First-principles data

[ωB97M-V/C-PCM//B3LYP-D4] B–O bond cleavage in the borosilicate glass cluster model [B(OH)F2-OSiH3]⁻ by HF2⁻ in aqueous solution, 3 additional explicit water molecules, 1 M etchant, dissociative pathway (remark: this method missed its lab check; the change with temperature is unreliable; continuum solvation is poor at so high a charge; rough, as its top isn't a saddle): common logarithm of the transition-state theory (TST) rate per bond per second in 1 molar etchant at 80 °C = -2.5